First-principles data

Compound; Symmetry; System; Functional; Remark; Result; expt.
In2Ga3Sb5; Imm2; (100) surface, 4.4 Å film; DFT-PBEsol; -; ionisation energy 4.85 eV; -
(11-20)-oriented WC-type tantalum mononitride surface; -; 8.8 Å thick film; PW91; -; calculated Eg 0.00 eV; bulk TaN (ε, hexagonal B35): band gap 0 eV (a metal, no gap)
Si2GeO6; C2; -; DFT-r2SCAN; doubtful; hole eff. mass (directional harmonic avg.) 3.316 m₀; -
Bi1 Sb3 Se2 Te4; Cm; two-dimensional structure, 1L; PET-OMat-S (machine-learned potential); doubtful: it includes the strain energy of another functional's geometry; E_form -0.21 eV/atom; -